First-principles data

## TaSbO4 (Pnna)
GW (G0W0 from r2SCAN) results
computed band-gap energy: 4.66 eV
expt.: TaSbO4 (phase not stated): band gap 3.7 eV (powder)